tetragonal YbZn2Ga2 (space group I4/mmm) by r²SCAN => mean atomic volume 18.2 Å³ per atom